Computed values

According to r2SCAN+rVV10, a surface Si atom (bonded to 4 Si and Cl; 2.9 Å below the adsorbate-free surface's top heavy atom) beside intact adsorbed imidazole on Si(100)-(2×1) with the dangling bond of every dimer atom saturated by one Cl (surface coverage 0.85 nm⁻²) (remark: a bond of the surface opens) has a shortest bond length Si-Si of 2.35 Å, a longest bond length Si-Si of 2.48 Å and a bond length Si-Cl of 2.52 Å.